DFT results

Within DFT-r2SCAN, P interstitial migration in monoclinic HfO2 (P2_1/c) (singly negative) is found to have a 2D migration barrier in the (1 0 0) plane of 1.57 eV and an Em (3D, upper bound) of 2.51 eV.
Within RPA+ on r²SCAN's orbitals, Co interstitial migration in 3C-CSi (singly positive, unpaired electrons: 2) (remark: this method missed its lab check) is found to have a migration energy for three-dimensional diffusion of 2.27 eV.
Within DFT-HSE06, V migration by the interstitial mechanism in TiO2 (P42/mnm) (rutile, charge +5) (remark: In r2SCAN a form with the displaced host atom further from the guest, or the host further rearranged, lies up to 0.3 eV below the lowest compact form) is found to have a migration barrier Em in the [0 0 1] direction of 0.32 eV.
Vacancy-assisted diffusion of substitutional F on O sites in corundum Al2O3 (R-3c) (triply positive) was studied in DFT-HSE06 (remark: The guest and the vacancy have formal charges of one sign, so they may repel, and be kept together only by the definition), where its migration barrier in all three dimensions equals 1.50 eV and its maximum saddle-point energy of jumps in which the solute moves equals 1.50 eV.
Within DFT-HSE06, Ag interstitial migration in zinc blende BN (singly positive) (remark: this method missed its lab check) is found to have a migration energy for three-dimensional diffusion of 1.57 eV.
Within DFT-HSE06, vacancy-assisted diffusion of substitutional F on O sites in rutile GeO2 (P4_2/mnm) (singly positive) is found to have a migration barrier in all three dimensions of 3.77 eV and a maximum saddle-point energy of jumps in which the solute moves of 3.68 eV.